{"formula": "clean (110)-oriented InSb surface", "case": "reaction Zn(CH3)2(g) → ZnCH3* + CH3* (dissociative adsorption; ZnCH3 goes to the Sb atom and CH3 to the In atom) at two bonded surface atoms (bare In and bare Sb), 1.80 nm² supercell", "xc": "transition-state theory on HSE06-D3(BJ)//r2SCAN+rVV10", "remark": "r2SCAN+rVV10 missed its lab check on barriers; a lower path may exist", "decadic logarithm of the rate per available site in 1/s, from the gas phase over the barrier, at 1 Torr and 300 °C": 3.6, "decadic logarithm of the rate per available site in 1/s, from the gas phase over the barrier, at 1 Torr and 400 °C": 3.4, "decadic logarithm of the rate per available site in 1/s, from the gas phase over the barrier, at 1 Torr and 500 °C": 3.2, "log k (base 10, s⁻¹) referenced to the adsorbed state, T = 300 °C": 7.4, "log k (base 10, s⁻¹) referenced to the adsorbed state, T = 400 °C": 8.2, "log k (base 10, s⁻¹) referenced to the adsorbed state, T = 500 °C": 8.8}
{"formula": "amorphous Si₂N₂O surface bearing 1.7 NH₂ groups, 3.4 OH groups and 3.4 NH groups per square nanometer", "case": "etch step (*O)Si(OH)3 + H2O(g) + H2O(g) → *OH + H2O(g) + Si(OH)4(g) (H2O breaking the last Si-O back bond, with a second H2O as the proton's relay; once the site has reacted with 2 H2O), four-coordinate Si site, Si-O = 1.62/1.62/1.63/1.63 Å in the initial state, 1.62 Å bond dissociates, 1.18 nm² periodic cell", "xc": "transition-state theory on RPBE//r2SCAN+rVV10", "remark": "r2SCAN+rVV10 missed its lab check on barriers; a higher saddle may lie on the way; its edge-sharing tetrahedra may be unusually reactive; one patch of a glass that a learned potential made; one site of one small amorphous model; the surface is metastable, as it has a lower form", "decadic logarithm of the barrier-crossing rate constant in s⁻¹ from the adsorbed state at 25 °C": -10.7, "decadic logarithm of the barrier-crossing rate constant in s⁻¹ from the adsorbed state at 250 °C": -1.7, "decadic logarithm of the barrier-crossing rate constant in s⁻¹ from the adsorbed state at 600 °C": 3.1}